First-principles data

Q: What does rev-vdW-DF2 give for Al(N(CH3)2) adsorbed on Al-terminated NiAl(100)?
A: The shortest aluminum-aluminum bond from adsorbate to surface is 2.62 Å, the nearest surface Al distance from adsorbate N is 2.03 Å, the intra-adsorbate Al–N bond length is 1.99 Å and the intra-adsorbate C–N bond length is 1.48 Å.